{"compound": "amorphous In-Ga-Zn-O (In:Ga:Zn = 5:1:3)", "system": "O atom (neighbours Zn at 1.91 Å (which has 4 O), In at 2.00 Å (4 O), In at 2.02 Å (5 O)), pristine, quenched model 5, 1 eV broadening, energies calibrated against the measured ZnO peak", "method": "r²SCAN with half a core hole", "remark": "such values missed their lab check; a learned potential made the glass", "onset energy of the oxygen K-edge NEXAFS spectrum at the 0.25 Mb level [eV]": 531.39, "centroid energy of the O K-edge absorption spectrum between 528 and 548 eV [eV]": 538.73, "energy position of peak 1 of 3 in the O K-edge X-ray absorption near-edge structure [eV]": 533.3, "photon energy of O K-edge absorption peak 2 of 3 [eV]": 537.1, "energy position of peak 3 of 3 in the O K-edge absorption spectrum [eV]": 545.9}
{"compound": "non-crystalline Ga-Zn oxide of metal composition Ga:Zn = 2:1", "system": "O atom (neighbours Ga at 1.82 Å (which has 5 O), Zn at 1.90 Å (4 O), Zn at 1.94 Å (4 O)), pristine, quenched model 3, 1 eV broadening, energies calibrated against the measured ZnO peak", "method": "r²SCAN with half a core hole", "remark": "such values missed their lab check; a learned potential made the glass", "onset energy of the oxygen K-edge NEXAFS spectrum at the 0.25 Mb level [eV]": 532.27, "centroid energy of the O K-edge absorption spectrum between 528 and 548 eV [eV]": 539.10, "energy position of peak 1 of 2 in the O K-edge X-ray absorption near-edge structure [eV]": 538.5, "photon energy of O K-edge absorption peak 2 of 2 [eV]": 542.1}
{"compound": "InGaZnO4 in a low-density amorphous state at 4.75 g/cm³", "system": "O atom (neighbours Zn at 1.82 Å (which has 3 O), In at 2.07 Å (6 O), In at 2.12 Å (5 O)), pristine, quenched model 7, 1 eV broadening, energies calibrated against the measured ZnO peak", "method": "r²SCAN with half a core hole", "remark": "such values missed their lab check; a learned potential made the glass", "onset energy of the oxygen K-edge NEXAFS spectrum at the 0.25 Mb level [eV]": 530.94, "centroid energy of the O K-edge absorption spectrum between 528 and 548 eV [eV]": 538.79, "energy position of peak 1 of 3 in the O K-edge X-ray absorption near-edge structure [eV]": 533.5, "photon energy of O K-edge absorption peak 2 of 3 [eV]": 536.3, "energy position of peak 3 of 3 in the O K-edge absorption spectrum [eV]": 541.7}
{"compound": "non-crystalline Ga-Zn oxide of metal composition Ga:Zn = 5:1", "system": "O atom (neighbours Ga at 1.82 Å (which has 4 O), Ga at 1.87 Å (4 O), Ga at 2.06 Å (5 O)), pristine, quenched model 3, 1 eV broadening, energies calibrated against the measured ZnO peak", "method": "r²SCAN with half a core hole", "remark": "such values missed their lab check; a learned potential made the glass", "onset energy of the oxygen K-edge NEXAFS spectrum at the 0.25 Mb level [eV]": 532.80, "centroid energy of the O K-edge absorption spectrum between 528 and 548 eV [eV]": 539.22, "energy position of peak 1 of 3 in the O K-edge X-ray absorption near-edge structure [eV]": 534.8, "photon energy of O K-edge absorption peak 2 of 3 [eV]": 537.2, "energy position of peak 3 of 3 in the O K-edge absorption spectrum [eV]": 541.0}
{"compound": "amorphous In-Ga-Zn oxide (In:Ga:Zn = 1:4:1)", "system": "O atom (of a hydroxyl; neighbours Ga at 2.03 Å (which has 5 O), In at 2.22 Å (6 O), In at 2.23 Å (5 O); H at 0.963 Å; 0.96 Å from the defect) at interstitial H (charge +1; as a hydroxyl; nearest metals Zn at 2.4 Å, Ga at 2.5 Å, Ga at 2.5 Å, In at 2.7 Å and In at 2.8 Å), 1 eV broadening, energy scale calibrated to ZnO's measured peak", "method": "r²SCAN with a full core hole", "remark": "such values missed their lab check; a learned potential made the glass", "onset energy of the oxygen K-edge NEXAFS spectrum at the 0.25 Mb level [eV]": 533.74, "centroid energy of the O K-edge absorption spectrum between 528 and 548 eV [eV]": 539.84, "energy position of peak 1 of 2 in the O K-edge X-ray absorption near-edge structure [eV]": 535.2, "photon energy of O K-edge absorption peak 2 of 2 [eV]": 543.4}
{"compound": "glassy In2O3", "system": "mean spectrum of 56 random O atoms, pristine structure, 1 eV smearing, energy scale set by matching the ZnO peak to experiment", "method": "r²SCAN with a full core hole", "remark": "such values missed their lab check; a learned potential made the glass", "onset energy of the oxygen K-edge NEXAFS spectrum at the 0.25 Mb level [eV]": 531.50, "centroid energy of the O K-edge absorption spectrum between 528 and 548 eV [eV]": 538.23, "energy position of peak 1 of 2 in the O K-edge X-ray absorption near-edge structure [eV]": 533.4, "photon energy of O K-edge absorption peak 2 of 2 [eV]": 537.9}
{"compound": "non-crystalline In-Zn oxide of metal composition In:Zn = 1:2", "system": "O atom (neighbours Zn at 1.94 Å (which has 4 O), Zn at 1.97 Å (4 O), Zn at 2.07 Å (4 O), In at 2.14 Å (6 O)), pristine, quenched model 2, 1 eV broadening, energies calibrated against the measured ZnO peak", "method": "LAK with a full core hole on r²SCAN geometries", "remark": "such values missed their lab check; a learned potential made the glass", "onset energy of the oxygen K-edge NEXAFS spectrum at the 0.25 Mb level [eV]": 532.27, "centroid energy of the O K-edge absorption spectrum between 528 and 548 eV [eV]": 538.38, "energy position of peak 1 of 3 in the O K-edge X-ray absorption near-edge structure [eV]": 534.0, "photon energy of O K-edge absorption peak 2 of 3 [eV]": 537.5, "energy position of peak 3 of 3 in the O K-edge absorption spectrum [eV]": 546.3}
{"compound": "non-crystalline Ga-Zn oxide of metal composition Ga:Zn = 1:2", "system": "O atom (neighbours Ga at 1.86 Å (which has 4 O), Zn at 2.01 Å (4 O), Zn at 2.01 Å (4 O), Zn at 2.18 Å (4 O); 2.73 Å from the defect) at an O vacancy (charge +2; the missing O was bonded to 4 Zn; nearest metals Zn at 2.1 Å, Zn at 2.4 Å, Zn at 2.5 Å, Zn at 2.9 Å and Ga at 3.0 Å), smeared by 1 eV, energy axis anchored to the peak position measured for ZnO", "method": "r²SCAN with half a core hole", "remark": "such values missed their lab check; a learned potential made the glass; includes a lasting rearrangement of the glass", "onset energy of the oxygen K-edge NEXAFS spectrum at the 0.25 Mb level [eV]": 531.90, "centroid energy of the O K-edge absorption spectrum between 528 and 548 eV [eV]": 538.79, "energy position of peak 1 of 2 in the O K-edge X-ray absorption near-edge structure [eV]": 535.4, "photon energy of O K-edge absorption peak 2 of 2 [eV]": 537.7}